Simulation summary

formula & symmetry & functional & remark & result \\
\hline
Co6InY12 & Im-3 & r2SCAN meta-GGA & - & saturation magnetisation μ_0M_s 0.028 T; P(E_F) -41 % \\
B2O6Pb2Sr & P-3 & r2SCAN+rVV10 & - & effective mass of holes in the a–b plane 4.5 m_e; hole effective mass along the c axis 3.4 m_e \\
F6GaPa & Fm-3m & r2SCAN shifted to the HSE06 gap & - & RI (long-wavelength limit) 1.47; electronic dielectric constant 2.17; index of refraction n for 589 nm light 1.50; Abbe's number 28; direct-transition absorption onset at α = 1 × 10⁴ cm⁻¹ 5.24 eV; theoretical onset–gap separation (E_onset − E_gap) 1.46 eV \\
I6Na3Tm & C2 & r2SCAN+rVV10 & 4f levels left out & theoretical minimum direct energy gap 3.89 eV; theoretical electronic band gap E_g with SOC included 3.50 eV; theoretical E_g^dir (with SOC) 3.71 eV \\
O13Sb6 & P2_1/m & r2SCAN meta-GGA & - & mean Sb Bader volume 12.0 Å³; mean O Bader volume 14.3 Å³ \\
CrNb5Ru4 & P4/mmm & r2SCAN meta-GGA & - & unscreened Drude plasma energy 4.25 eV; smallest principal Drude plasma energy ħω_p 2.97 eV; lowest volume plasmon energy E_p 11.05 eV; solar absorptance of an opaque sample 38 %; daylight transmission at 10 nm thickness 13 %; width of the hyperbolic frequency range 0.00 eV \\
AuInSb2 & P2/m & r2SCAN+rVV10 & - & perceptual lightness L* 90; a* value 0.00; CIELAB b* 1; CIELAB chroma C* 1 \\
CaCu4In & F-43m & r2SCAN meta-GGA & - & minimum Cu–Cu interatomic distance 2.52 angstrom; distance between the nearest calcium and copper atoms 2.98 angstrom; distance between the nearest copper and indium atoms 2.98 angstrom \\
CInScZr2 & P4/mmm & r2SCAN meta-GGA & - & distance between the nearest scandium and carbon atoms 2.26 angstrom; distance between the nearest zirconium and carbon atoms 2.29 angstrom; distance between the nearest zirconium and indium atoms 3.22 angstrom \\
AgBaBr4Rb & P2_1/m & r2SCAN+rVV10 & - & mean atomic volume 34.2 A^3/atom \\
Br6KNpSr & P-31c & r2SCAN+rVV10 & - & mean atomic volume 38.1 A^3/atom \\
BaZrV2O8 & P-3m1 & r2SCAN meta-GGA & - & electric field gradient (EFG) V_zz at barium nuclei -15.2 ×10²¹ V/m²; EFG asymmetry parameter η at the Ba site 0.00; modulus of the barium nuclear quadrupole coupling e²Qq/h 86.7 MHz; position of the highest-frequency peak in the barium NQR spectrum 43.4 MHz; electric field gradient (EFG) V_zz at zirconium nuclei -7.49 ×10²¹ V/m²; EFG asymmetry parameter η at the Zr site 0.00 \\
CaPSbSrZn & Cmc2_1 & r2SCAN+rVV10 & - & electric field gradient (EFG) V_zz at antimony nuclei -9.19 ×10²¹ V/m²; EFG asymmetry parameter η at the Sb site 0.14; modulus of the antimony nuclear quadrupole coupling e²Qq/h 121 MHz; position of the highest-frequency peak in the antimony NQR spectrum 36.1 MHz; electric field gradient (EFG) V_zz at phosphorus nuclei 4.05 ×10²¹ V/m²; EFG asymmetry parameter η at the P site 0.53 \\
Ni3Ta2 & P4/nmm & r2SCAN meta-GGA & - & rigidity modulus 90.7 GPa; Young's modulus 241 GPa; Poisson's ratio (μ) 0.33; ρ 13.3 g/cm³; incompressibility K 232 GPa; universal anisotropic index 0.74 \\
Al3Ca2Ni2 & C2/m & r2SCAN meta-GGA & - & width of the hyperbolic frequency range 0.00 eV; average interband dielectric loss factor ε″ over the 800–2500 nm band 31 \\
Pt5V4W & P4/mmm & r2SCAN meta-GGA & - & mean V Bader volume 10.0 Å³; mean W Bader volume 13.3 Å³; mean Pt Bader volume 18.4 Å³ \\